Simulation summary

According to rev-vdW-DF2, Cu(hfac)2 adsorbed on Al/Cu-terminated η2-CuAl(001) (axes b < c < a) (hfac: hexafluoroacetylacetonate) has a length of the longest C-C bond within the adsorbed species of 1.55 Å and a longest carbon-fluorine bond length in the adsorbate of 1.38 Å.
According to rev-vdW-DF2, Sc(Me-amd)Cp adsorbed on Sc/Si-terminated ScSi(010) (axes c < a < b) (Me-amd: N,N'-dimethylacetamidinate) has a length of the longest C-C bond within the adsorbed species of 1.50 Å.